Computed values

compound & symmetry & case & theory & remark & result \\
\hline
cubic molybdenum silicide Mo$_{3}$Si & Pm$\bar{3}$n & Cr$_{3}$Si-type phase, under pure shear stress on (011) along [100] & RPBE & past the first instability in r2SCAN & true shear stress at a shear strain of 28% 21.1 GPa; true shear stress at a shear strain of 31.5% 20.9 GPa; true shear stress at a shear strain of 35% 20.0 GPa \\
bare Si0.5Ge0.5(100), with buckled dimers (p(2×2)) & - & Cl atom (bonded to Si of the surface) of reacted SiCl4 (split into Cl3Si (on Ge) and Cl (on Si)), coverage 0.82 per nm² & HSE06 ΔSCF on r2SCAN+rVV10 geometries & its lab check passed, but had no case like this; one random arrangement of the alloy; other products may be lower & Cl 2p3/2 core-level binding energy (CLBE, from the surface's pre-adsorption vacuum level, aligned to one measured peak) 203.81 eV \\
zinc-blende GaAs & - & complex of H in an interstitial position and Si incorporated on the Ga sublattice, charge +1, spin 1/2, about C3v symmetry, nucleus: H with 1 Si at 1.54 Å and 1 As at 1.86 Å, part of the defect, 1.86 Å from the atom with the most spin & HSE06 & this charge is never the stable one & ¹H principal hyperfine coupling constant (smallest in magnitude) 1.48 MHz; ¹H principal hyperfine coupling constant (intermediate in magnitude) -63.8 MHz; ¹H principal hyperfine coupling constant (largest in magnitude) -63.8 MHz \\
non-crystalline In–Ga–Zn oxide with [In]:[Ga]:[Zn] = 4:2:3 & - & O atom (neighbours In at 2.08 Å (which has 5 O), Zn at 2.17 Å (4 O), In at 2.17 Å (5 O), In at 2.23 Å (6 O); 2.51 Å from the defect) at an O vacancy (charge 0; the missing O was bonded to 1 In, 1 Ga and 2 Zn; nearest metals Ga at 1.5 Å, Zn at 1.7 Å, Zn at 2.1 Å, In at 2.4 Å and Zn at 3.4 Å) & r²SCAN & not checked against measurements; a learned potential made the glass; with the core hole its sign may differ & initial-state chemical shift of the O 1s binding energy from its mean in the defect-free film 0.38 eV; O 1s binding energy shift without final-state effects, relative to the same atom in the absence of the defect 0.35 eV \\
reaction of H$_{3}$PO$_{4}$ with Cd(OH)(H$_{2}$O)$_{2}$–SH (model compound for CdS) that cleaves the Cd–S linkage in aqueous solution & - & 3 extra explicit H2O, [etchant] = 1 M, direct route, no adduct & PBE0-D3(BJ)/SMD//B3LYP-D4 & this method missed its lab check; the metal has fewer neighbors than in many solids, so may react far more easily than its film; the metal may hold too few waters; ωB97M-V's barriers on metals are below measured ones & Gibbs free energy barrier at 25 °C (largest rise from the reactants or any preceding minimum, including off-path minima) 58.6 kJ mol⁻¹; log10 k (Eyring, per bond, k in s⁻¹, 25 °C, 1 M etchant) 2.5 \\
excess Mg atom in non-crystalline TaN & - & initial guess: largest voids, structure relaxed, mean across sites & RPBE on r2SCAN geometries & the same calculation in r2SCAN missed its lab check; a learned potential made the glass; some hops end in hardly any well; single hops understate the barrier to diffusion & min E$_{m}$ (single hop) 1.59 eV \\
aqueous equilibrium [TaO(OH)$_{4}$(H$_{2}$O)]⁻ + C$_{7}$H$_{6}$O$_{3}$ ⇌ [TaO(C$_{7}$H$_{4}$O$_{3}$)(OH)$_{2}$(H$_{2}$O)]⁻ + 2 H$_{2}$O & - & ligand, in any protonation state: salicylate & r2SCAN-D4/SMD//B3LYP-D4 with 12 explicit outer waters & not checked against measurements, and ωB97M-V/SMD's mean absolute error on binding constants is 2.5 log units & log K$_{eq}$ at 25 °C 9.8 \\
hydroxyl-covered monoclinic ZrO$_{2}$($\bar{1}$11) with a bridging OH density of 4.5 × 10¹⁴ cm⁻² & - & surface Zr atom (bonded to 8 O; 1.9 Å below the adsorbate-free surface's top heavy atom) beside intact adsorbed CF3COOH, surface coverage 0.75 nm⁻² & r2SCAN+rVV10 & at best metastable, as a reacted form is lower; a bond of the surface opens & shortest Zr–O bond length 2.08 angstrom; maximum Zr–O bond length 2.33 angstrom \\
gaseous Ir(iPr-amd)(C2H4)⁻ & - & doublet, anion of: (N,N'-diisopropylacetamidinato)(ethylene)iridium & ωB97X-D3(BJ) & - & shortest center-to-ligand Ir-N distance 2.183 angstrom; longest centre–ligand distance r$_{max}$(Ir–N) 2.189 angstrom; center-to-ligand Ir-C separation 2.052 angstrom; C2H4-Ir-N angle 150 degrees; angle subtended at Ir by two N atoms 60 ° \\
NF3 adsorbed on a free monolayer of MoS2, with one top S in 16 missing & - & coverage 0.72 per nm², reacted: split into NF2 (unbound) and F (on Mo), 1 F-N bond opened & rev-vdW-DF2//r2SCAN+rVV10 & not checked against measurements; other products may be lower & reactive adsorption energy from the gas (negative if exothermic) -1.62 eV \\
excess Ir atom in non-crystalline ZrSiO$_{4}$ & - & defect charge +3, E$_{F}$ at mid-gap, mean over cells (lowest-energy site in each) & r2SCAN+rVV10 on r2SCAN geometries & not checked against measurements; a learned potential made the glass & solution energy relative to bulk Ir 4.06 eV; dissolution energy with respect to a free Ir atom -3.51 eV \\
pristine (10$\bar{1}$0) face of AlN & - & ordered monolayer of the sulfonic acid C8H18O3S (R-SO3H → RSO3* + H*, R = octyl, H* on a surface anion), molecules packed at 4.32 per nm², 2 to a cell & rev-vdW-DF2 & - & number of gauche defects in the chains 0 per cell; average number of bonds formed with the substrate 1.5 per molecule; mean molecule–substrate oxygen–aluminum bond distance 1.85 angstrom \\
monoclinic HfO$_{2}$ & - & complex of Nb incorporated on the Hf sublattice and Ba incorporated on the Hf sublattice, charge 0, spin 1/2, about C1 symmetry, nucleus: Nb with 7 O at 1.82 to 2.28 Å, part of the defect, 4.68 Å from the atom with the most spin & DD-PBE0 on HSE06 geometries & transition-metal guests' couplings missed their lab check; this charge is never the stable one & A$_{iso}$(⁹³Nb) -0.49 MHz; axial part (A∥ − A$_{iso}$)/2 of the niobium-93 hyperfine tensor 0.20 MHz \\
*C$_{2}$H$_{5}$ → *C$_{2}$H$_{4}$ + *H on Ni$_{2}$Al$_{3}$(10$\bar{1}$1) (Al-terminated) & - & - & optB88-vdW//rev-vdW-DF2 & the same calculation in rev-vdW-DF2 missed its lab check & energy barrier for the surface reaction from the adsorbed initial state 1.23 eV \\
non-crystalline In–Ga–Zn oxide with [In]:[Ga]:[Zn] = 10:1:1 & - & O atom (neighbours In at 2.08 Å (which has 5 O), In at 2.18 Å (5 O), In at 2.25 Å (4 O), In at 2.37 Å (5 O); 2.96 Å from the defect) at an O vacancy holding one H (charge +1; as H on metal; the missing O was bonded to 2 In and 1 Ga; nearest metals In at 1.8 Å, In at 2.2 Å, Ga at 2.8 Å, In at 3.2 Å and In at 3.6 Å) & LAK on r2SCAN geometries & such values missed their lab check; a learned potential made the glass & NQCC C_Q for ¹⁷O 1.95 MHz; quadrupolar asymmetry parameter η$_{Q}$ 0.38 \\
orthorhombic nickel silicide NiSi & Pnma & migration of the Os interstitial, cell setting with b < a < c & optB86b-vdW on r2SCAN geometries & not checked against measurements & E$_{m}$ along [010] 3.07 eV; upper limit of the migration energy within the (001) plane 3.55 eV; upper bound on the barrier to 3D long-range migration, E$_{m}$ 3.56 eV; solution energy at the highest saddle point, relative to bulk Os 4.24 eV; energy cost of the true interstitial over the most stable form, where it replaces a host atom on its site 2.26 eV; E$_{m}$ for the direct interstitial mechanism, solute never residing on a host site 1.84 eV \\
TaN/o-Hf$_{0.5}$Zr$_{0.5}$O$_{2}$/TaN stack in short circuit ((001)-oriented Pca2_1 film, Ta-terminated (111) electrodes) & - & 8 cation planes thick, ordered alloy, rock-salt TaN strained to fit the film, abrupt single-domain model, polarization counted from cubic fluorite, with 1/2 F added for each outermost cation at its top interface, polarized away from the top interface, at the interface that the polarization points toward & r2SCAN+rVV10 & not checked against measurements; an electrode reconstructed & areal number density of film Hf to electrode Ta contacts 15.1 per nm²; shortest Hf(film)–Ta(electrode) distance 2.92 angstrom; mean interfacial bond length between film Hf and electrode Ta 3.36 angstrom \\
SiI$_{2}$OH* → SiI$_{2}$* + OH* on the Si-terminated (10$\bar{1}$1) surface of hexagonal MoSi$_{2}$ & - & - & harmonic transition-state theory on RPBE//rev-vdW-DF2 & the surface itself rearranges & log10 of the reverse rate constant in s⁻¹ at 300 °C, per site at unit coverages 10.1 \\
amorphous indium-zinc oxide (1:2 In:Zn) & - & Zn atom (bonded to 4 O; 2.38 Å from the defect) at interstitial H (charge +1; as a hydroxyl; nearest metals Zn at 2.3 Å, Zn at 2.4 Å, Zn at 2.6 Å, Zn at 2.6 Å and Zn at 2.6 Å) & HSE06 on r2SCAN geometries & such values missed their lab check; a learned potential made the glass; the sign means little, as η is near 1 & C_Q (e²qQ/h) of ⁶⁷Zn -15.7 MHz \\
HfSiO4 & I41/amd & vacancy of O next to a vacancy of O, charge +2, atom: O with 1 Si at 1.66 Å and 2 Hf at 2.09 to 2.27 Å, 2.4 Å from the defect & r2SCAN ΔSCF & such values missed their lab check & O 1s BE shift vs. pristine crystal 0.93 eV; initial-state component of the oxygen 1s XPS chemical shift, referenced to the defect-free host 1.04 eV; final-state term of the O 1s CLS (referenced to the defect-free bulk) -0.11 eV \\
non-crystalline In–Ga–Zn oxide with [In]:[Ga]:[Zn] = 5:1:3 & - & O atom (bonded to 1 In, 1 Ga and 1 Zn; 2.66 Å from the defect) at an O vacancy (charge 0; the missing O was bonded to 2 In, 1 Ga and 1 Zn; nearest metals In at 1.7 Å, In at 1.9 Å, Zn at 2.6 Å, Ga at 3.2 Å and Ga at 3.3 Å) & HSE06 on r2SCAN geometries & such values missed their lab check; a learned potential made the glass & NQCC C_Q for ¹⁷O 5.53 MHz \\
hydroxylated anatase TiO$_{2}$(001) surface (4.7 terminal OH/nm²) & - & F atom (bonded to Ti of the surface; one of 2 alike) of reacted XeF2 (split into Xe (with no bond to the surface) and 2 × F (on Ti)), surface coverage 0.78 nm⁻² & r2SCAN ΔSCF on r2SCAN+rVV10 geometries & its lab check passed, but had no case like this; the real surface's full reconstruction is left out; other products may be lower & F 1s core-level binding energy (CLBE, from the surface's pre-adsorption vacuum level, aligned to one measured peak) 689.41 eV \\
cubic Y$_{2}$O$_{3}$ & Ia$\bar{3}$ & complex of an O self-interstitial and Al incorporated on the Y sublattice, q = 0, point group C1 & RPBE at r2SCAN's lattice & - & O-O bond distance at the defect site 1.502 angstrom; ⟨d(Al–O)⟩ over 2 O neighbors of the defect Al 1.868 angstrom \\
reaction SiH$_{2}$I$_{2}$* → SiHI$_{2}$* + H* on Ni-terminated δ-Ni$_{2}$Si(100) (axes b < a < c) precovered with 5.7 I per nm² & - & surface cell area 1.05 nm² & optB88-vdW//rev-vdW-DF2 & not checked against measurements; an adsorbed state may be short-lived & reaction energy E$_{rxn}$, non-interacting separate adsorbates -0.28 eV \\